First-principles data

Mo (molybdenum) (space group No. 229), pair of substitutional Al and S atoms on the Mo sublattice, supercell of 108 sites, pair distance 3.07 Å, ideal sites 3.15 Å apart, 4 shared host neighbours
functional: RPBE on rescaled r²SCAN geometries
remark: the same calculation in r2SCAN missed its lab check on indium's pairs in Cu and Ag; may not be converged with the k-mesh
binding energy of the complex (positive if association is favoured): -0.115 eV